DFT results

Formula & Space group & experimental value & Method & Mass per unit volume [g/cc] & E_hull (compound itself excluded from the hull) [meV/atom] & Cohesive energy E_c [eV atom⁻¹] & Electronic density of states at the Fermi level N(E_F) [per eV per atom] \\
\hline
TiOF & P4/mmm, #123 & TiOF (rutile, P42/mnm): density 4.22 g/cm³ (X-ray density, X-ray cell) & r2SCAN meta-GGA & 4.28 & 0 & 6.17 & 0.38 \\